First-principles data

crystal & space group & case & functional & energy of formation for net charge +1 with the electron chemical potential at the VBM [eV] & energy of formation for net charge -1 with the electron chemical potential at the VBM [eV] \\
\hline
orthorhombic HgBeSe$_2$ & Pna2$_1$ & Pm$_{\mathrm{Hg}}$, optimal growth conditions for forming the defect & r2SCAN with HSE06 band edges & 0.31 & 3.90 \\